Computed values

formula & system & method & remark & result \\
\hline
K2PtCl6-type RuK2Br6 & Ru_Br^{0} defect, 36 atoms/cell & PBEsol & doubtful: the cell, or its vacuum, may be too small for this result & spin polarization around the Fermi energy -45.62 %; net magnetic moment of the simulation cell (spin only) 4.109 μ_B \\
Al4RhIr & (010)-oriented slab, thickness: approx. 7 Å, indexing: ordered cell, substitution: Co for outermost Al & LDA & doubtful & spin polarization around the Fermi energy -60.35 % \\